a-InGaZnO₄ (low density, 4.75 g/cc), Zn atom (bonded to 4 O; 3.97 Å from the defect) at interstitial H (charge -1; as a hydroxyl; nearest metals Ga at 2.5 Å, Zn at 2.5 Å, Ga at 2.9 Å, Zn at 2.9 Å and Zn at 3.2 Å) by r²SCAN (remark: such values missed their lab check; a learned potential made the glass; metals trap two of the electrons, and in HSE06 such forms are almost never as stable as charge +1; includes a lasting rearrangement of the glass) => ⁶⁷Zn C_Q 23.6 MHz, EFG tensor asymmetry 0.32
amorphous Ga-Zn oxide (Ga:Zn = 1:1), Zn atom (bonded to 5 O; 2.65 Å from the defect) at an O vacancy holding one H (charge -1; as H on metal; the missing O was bonded to 1 Ga and 3 Zn; nearest metals Ga at 1.5 Å, Zn at 1.7 Å, Zn at 1.8 Å, Zn at 2.0 Å and Ga at 3.3 Å) by r²SCAN (remark: such values missed their lab check; a learned potential made the glass; metals trap two of the electrons, and in HSE06 such forms are almost never as stable as charge +1) => ⁶⁷Zn C_Q 14.8 MHz, EFG tensor asymmetry 0.50
In-Ga-Zn oxide (amorphous, 4:2:3 metal atomic ratio), Zn atom (bonded to 5 O; 2.72 Å from the defect) at interstitial H (charge +1; as a hydroxyl; nearest metals Zn at 2.3 Å, Zn at 2.6 Å, Zn at 2.7 Å, In at 2.8 Å and In at 2.8 Å) by LAK on r2SCAN geometries (remark: such values missed their lab check; a learned potential made the glass) => ⁶⁷Zn C_Q 7.3 MHz
In-Ga-Zn oxide (amorphous, 1:1:2 metal atomic ratio), Zn atom (bonded to 4 O; 2.87 Å from the defect) at an O vacancy holding one H (charge +1; as H on metal; the missing O was bonded to 1 In, 1 Ga and 2 Zn; nearest metals Zn at 1.6 Å, In at 2.0 Å, Ga at 2.5 Å, Zn at 3.1 Å and Zn at 3.3 Å) by r²SCAN (remark: such values missed their lab check; a learned potential made the glass; includes a lasting rearrangement of the glass) => ⁶⁷Zn C_Q -34.6 MHz, EFG tensor asymmetry 0.26
In-Ga-Zn oxide (amorphous, 5:1:3 metal atomic ratio), Zn atom (bonded to 4 O; 2.29 Å from the defect) at interstitial H (charge +1; as a hydroxyl; nearest metals Zn at 2.3 Å, In at 2.6 Å, In at 2.7 Å, In at 2.7 Å and Zn at 3.0 Å) by LAK on r2SCAN geometries (remark: such values missed their lab check; a learned potential made the glass; the sign means little, as η is near 1) => ⁶⁷Zn C_Q 16.1 MHz
In-Ga-Zn oxide (amorphous, 1:3:2 metal atomic ratio), Zn atom (bonded to 4 O at 1.88 to 2.09 Å), pristine, quenched model 2 by r2SCAN with semicore states (remark: such values missed their lab check; a learned potential made the glass; the sign means little, as η is near 1) => ⁶⁷Zn C_Q 24.2 MHz
In-Ga-Zn oxide (amorphous, 4:1:1 metal atomic ratio), Zn atom (neighbours O at 1.91, 1.91 and 2.06 Å; H at 1.64 Å; nearest metal Ga at 3.01 Å; 1.64 Å from the defect) at an O vacancy holding one H (charge -1; as H on metal; the missing O was bonded to 3 In and 1 Zn; nearest metals Ga at 1.7 Å, In at 1.7 Å, In at 2.5 Å, In at 2.9 Å and Zn at 3.2 Å) by LAK on r2SCAN geometries (remark: such values missed their lab check; a learned potential made the glass; metals trap two of the electrons, and in HSE06 such forms are almost never as stable as charge +1; the sign means little, as η is near 1) => ⁶⁷Zn C_Q -18.4 MHz, EFG tensor asymmetry 0.98
In-Ga-Zn oxide (amorphous, 1:3:6 metal atomic ratio), Zn atom (bonded to 4 O; 2.76 Å from the defect) at an O vacancy holding two H (charge 0; as two H on metals; the missing O was bonded to 1 Ga and 3 Zn; nearest metals Zn at 2.0 Å, Zn at 2.1 Å, Ga at 2.6 Å, Zn at 2.8 Å and Zn at 3.3 Å) by LAK on r2SCAN geometries (remark: such values missed their lab check; a learned potential made the glass) => ⁶⁷Zn C_Q 20.2 MHz
amorphous In-Ga-Zn oxide (In:Ga:Zn = 1:2:1), Zn atom (bonded to 4 O at 1.86 to 2.04 Å), defect-free, quenched sample 4 by LAK on r2SCAN geometries (remark: such values missed their lab check; a learned potential made the glass; the sign means little, as η is near 1) => ⁶⁷Zn C_Q 26.0 MHz
a-GaZnO (Ga:Zn = 1:5), Zn atom (bonded to 4 O; 2.80 Å from the defect) at an O vacancy holding two H (charge +2; as one H on metal and a hydroxyl; the missing O was bonded to 2 Ga and 1 Zn; nearest metals Ga at 1.4 Å, Zn at 1.9 Å, Ga at 2.3 Å, Zn at 3.6 Å and Zn at 3.6 Å) by r²SCAN (remark: such values missed their lab check; a learned potential made the glass; includes a lasting rearrangement of the glass) => ⁶⁷Zn C_Q -16.4 MHz, EFG tensor asymmetry 0.70
In-Ga-Zn oxide (amorphous, 1:1:4 metal atomic ratio), Zn atom (bonded to 4 O; 3.25 Å from the defect) at interstitial H (charge +1; as a hydroxyl; nearest metals Zn at 2.5 Å, Zn at 2.5 Å, Zn at 2.6 Å, Zn at 2.7 Å and Ga at 3.2 Å) by LAK on r2SCAN geometries (remark: such values missed their lab check; a learned potential made the glass) => ⁶⁷Zn C_Q 18.2 MHz
a-InZnO (In:Zn = 1:1), Zn atom (bonded to 4 O; 3.97 Å from the defect) at interstitial H (charge -1; as H on metal; nearest metals In at 2.0 Å, In at 2.0 Å, Zn at 2.8 Å, In at 2.9 Å and In at 3.8 Å) by r²SCAN (remark: such values missed their lab check; a learned potential made the glass; usually not the lowest form at this charge; the sign means little, as η is near 1) => ⁶⁷Zn C_Q 21.1 MHz, EFG tensor asymmetry 0.98
In-Ga-Zn oxide (amorphous, 5:1:6 metal atomic ratio), Zn atom (bonded to 4 O at 1.90 to 2.06 Å) (the lower in coupling of 2 such), pristine, quenched model 2 by r2SCAN with semicore states (remark: such values missed their lab check; a learned potential made the glass) => ⁶⁷Zn C_Q -14.9 MHz
a-GaZnO (Ga:Zn = 2:1), Zn atom (bonded to 4 O at 1.92 to 2.09 Å), pristine, quenched model 1 by r²SCAN (remark: such values missed their lab check; a learned potential made the glass) => ⁶⁷Zn C_Q 25.0 MHz, EFG tensor asymmetry 0.40
amorphous In-Zn oxide (In:Zn = 1:5), Zn atom (bonded to 4 O; to 5 O without the defect; 3.17 Å from the defect) at interstitial H (charge -1; as a hydroxyl; nearest metals Zn at 2.4 Å, Zn at 2.5 Å, Zn at 2.5 Å, Zn at 2.6 Å and Zn at 2.7 Å) by LAK on r2SCAN geometries (remark: such values missed their lab check; a learned potential made the glass; metals trap two of the electrons, and in HSE06 such forms are almost never as stable as charge +1; includes a lasting rearrangement of the glass) => ⁶⁷Zn C_Q 19.0 MHz
amorphous In-Ga-Zn oxide (In:Ga:Zn = 2:1:3), Zn atom (bonded to 5 O; 3.72 Å from the defect) at an O vacancy holding one H (charge +1; as H on metal; the missing O was bonded to 2 In and 2 Zn; nearest metals In at 1.9 Å, Zn at 1.9 Å, In at 2.4 Å, Zn at 2.4 Å and Zn at 3.7 Å) by r²SCAN (remark: such values missed their lab check; a learned potential made the glass) => ⁶⁷Zn C_Q 15.6 MHz, EFG tensor asymmetry 0.45
In-Ga-Zn oxide (amorphous, 2:2:1 metal atomic ratio), Zn atom (bonded to 4 O at 1.92 to 2.06 Å), pristine, quenched model 2 by HSE06 on r2SCAN geometries (remark: such values missed their lab check; a learned potential made the glass; the sign means little, as η is near 1) => ⁶⁷Zn C_Q -27.0 MHz
In-Ga-Zn oxide (amorphous, 3:1:2 metal atomic ratio), Zn atom (bonded to 4 O; 3.76 Å from the defect) at an O vacancy (charge +2; the missing O was bonded to 1 In, 1 Ga and 2 Zn; nearest metals Zn at 2.0 Å, Zn at 2.3 Å, In at 2.6 Å, Ga at 2.6 Å and In at 3.3 Å) by LAK on r2SCAN geometries (remark: such values missed their lab check; a learned potential made the glass) => ⁶⁷Zn C_Q -28.9 MHz
a-GaZnO (Ga:Zn = 1:2), Zn atom (bonded to 4 O; 2.53 Å from the defect) at an O vacancy holding two H (charge +2; as one H on metal and a hydroxyl; the missing O was bonded to 2 Ga and 1 Zn; nearest metals Ga at 1.8 Å, Ga at 1.9 Å, Zn at 2.3 Å, Zn at 2.7 Å and Zn at 3.6 Å) by LAK on r2SCAN geometries (remark: such values missed their lab check; a learned potential made the glass) => ⁶⁷Zn C_Q 20.3 MHz
In-Ga-Zn oxide (amorphous, 2:1:1 metal atomic ratio), Zn atom (bonded to 4 O; 3.74 Å from the defect) at an O vacancy holding one H (charge -1; as H on metal; the missing O was bonded to 1 Ga and 2 Zn; nearest metals Zn at 1.6 Å, Ga at 1.6 Å, Zn at 2.2 Å, Zn at 2.6 Å and In at 3.3 Å) by LAK on r2SCAN geometries (remark: such values missed their lab check; a learned potential made the glass; the structure isn't a minimum in HSE06; it may ionize in a larger cell; metals trap two of the electrons, and in HSE06 such forms are almost never as stable as charge +1) => ⁶⁷Zn C_Q 21.6 MHz